Simulation summary

* AlSi [Cmmm]: r2SCAN calculated energy band gap 0.00 eV
* CuFeO5Sc2 [P-6m2]: HSE06 average volume per atom 12.0 Å³/atom
* RbLu(NO3)4 [P-421c], start: r²SCAN: GW (G0W0@r²SCAN) calculated energy band gap 8.38 eV
* PtS2Sn [Pc]: r²SCAN+rVV10 magnetization M 0.00 μB per atom
* As2GeHf [P2_1/m]: r²SCAN+rVV10 magnetization M 0.00 μB per atom
* Cu2O6RuZr [Ibca]: r²SCAN+U average volume per atom 11.3 Å³/atom
* Br2F8Sr [I-4]: r²SCAN+rVV10 average volume per atom 15.2 Å³/atom
* MnP5Sc3Ti [P4/nmm]: r²SCAN+rVV10 average volume per atom 19.2 Å³/atom